Computed values

## amorphous InGaZnO4 generated with a cooling rate of 270 K/ps, O atom (bonded to 3 In; 2.89 Å from the defect) at interstitial H (charge +1; as a hydroxyl; nearest metals Ga at 2.4 Å, Ga at 2.6 Å, In at 2.7 Å, In at 2.8 Å and Ga at 2.9 Å)
r2SCAN results
remark: not checked against measurements; a learned potential made the glass; without the cell's charged background, about 0.2 eV higher per unit of positive charge; with the core hole its sign may differ
initial-state O 1s core-level binding energy shift relative to the O average in the defect-free film: -0.38 eV
O 1s binding energy shift without final-state effects, relative to the same atom in the absence of the defect: 0.22 eV